DFT results

[r2SCAN+rVV10] CoCl2(10-14) with an extra CoCl2 formula unit, added Co atom (originally bonded to 4 Cl) carrying 2 acac (the surface has 2 Cl fewer), 1.49 nm² cell: net Bader charge on the Co atom = 1.37 e, net Bader charge of all ligands = -1.31 e, Δz(Co), outward positive = 0.62 angstrom, shortest bond length between the Co atom and the surface = 2.33 angstrom, remaining surface coordination of the Co atom, ligands excluded = 1
[r²SCAN] HfZrO4 (Cmmm), Co on Hf's site (remark: this charge state isn't settled): Bader charge on Co for defect charge state q = -1 = 1.75 e